Calculated properties

compound, symmetry, case, theory, remark, result
tetragonal Cr4 Ir1 Rh3, I4/mmm, -, MS-PBEl, -, calculated electronic band gap 0.00 eV
rhombohedral Al2 Bi1 La1 O6, R3, +2% equibiaxial strain in (0001), r²SCAN, -, unit-cell edge length a 5.479 Å; c-axis length 13.05 Å; mass density 7.312 g cm⁻³; mean distance to the closest neighbouring atom 2.019 Å; smallest first-neighbour distance of aluminum 1.896 Å; maximum first-shell Al–neighbour separation r_max 1.975 Å
tetragonal Ga2 Mo1 Ti3, P4/mmm, -, r²SCAN+rVV10, -, DOS within ~0.2 eV of E_F 0.533 states/eV per atom
tetragonal Au1 Hf4 Ir1, P4/mmm, -, mBEEF, -, average volume per atom 18.9 Å3/atom
cubic Co1 Mn2 Sn1, F-43m, -2% equibiaxial strain in (111), PBEsol+SOC, -, DOS within ~0.2 eV of E_F 1.302 states/eV per atom; largest single-atom μ_orb (magnitude) 0.067 μ_B
monoclinic Na2 P1 S4 Sc1, P2/m, -, HSE, without LO-TO splitting, highest Γ-point phonon frequency 378 cm-1
rhombohedral ordered Sn0.4Si0.2Ge0.4, R3m, -, PET-OMat-S (machine-learned potential), -, isotropic aggregate V_S 2.529 km s⁻¹; Debye temperature derived from elastic moduli 275.2 K
SnGe4, R3m, at 6 GPa, HSE, -, DOS within ~0.2 eV of E_F 0.017 states/eV per atom